Computed values

Calculations on the gas-phase reaction GeF2Cl2 → GeF2Cl + Cl with PBE0-D3(BJ) yield a bond dissociation enthalpy at 298 K of 377.9 kJ/mol and a reaction entropy at 298 K and 1 bar of 146 J/(mol K).